Computed values

| Crystal | Symmetry | System | Method | Lowest optical phonon at the zone centre (negative if imaginary) [cm⁻¹] |
|---|---|---|---|---|
| rubidium lead trichloride | Pm-3m | at 2 GPa | LDA | -50.82 |
| BiSbSe3 | - | 2D form | rev-vdW-DF2 | 44.93 |
| ordered Al1.5Ga0.5O3 | Cm | ε_biax = -3% in the (010) plane | GGA-PBEsol | 155.5 |
| Cu2AuSn | F-43m | - | PET-MAD-S 1.6 (machine-learned potential) | 77.56 |